Calculated properties

compound, space group, case, functional, remark, result
Au4LiPd2, Immm, -, HSE06, -, electronic density of states near the Fermi level (within about 0.4 eV) 0.251 states/eV per atom; Au4Li3–Au4Pd3 mixing energy (Immm endmembers as reference) -22.96 meV atom⁻¹
RhCu5, R32, "(10-10) surface plane, film 5.1 angstroms in thickness", HSE06, -, workfunction 4.45 eV
LiCuZnHfS4, P222, -, LDA, -, bulk elastic modulus 71 GPa
RhPd2Cu5, I4/mmm, "neutral Pd vacancy, 32-atom cell", HSE06, -, electronic density of states near the Fermi level (within about 0.4 eV) 0.438 states/eV per atom
Mg2Cd2STe3, Cm, "(0 1 0) surface plane, film 8.9 angstroms in thickness", PET-OMAD-S+D3(BJ) (machine-learned potential), -, surface energy 0.52 J m-2
KNaSmNbO5, P4/nmm, "(1 0 0) surface plane, film 5.6 angstroms in thickness", HSE06, -, net magnetization 0.56 Bohr magnetons per atom
Ti4Ru5Al, P4/mmm, "(1 0 1) surface plane, film 8.9 angstroms in thickness", HSE06, doubtful: it includes the strain energy of another functional's geometry, surface energy 3.22 J m-2
K3Cl2I, P-3m1, "(11-20) surface plane, film 6.9 angstroms in thickness", LDA, doubtful: it includes the strain energy of another functional's geometry, surface energy 0.30 J m-2